DFT results

## Cl2 O1 Pd2 (I4_1/amd, #141), element: O, hole: whole
DFT-r2SCAN results
energy of the first peak relative to the first inflection point: 0.4 eV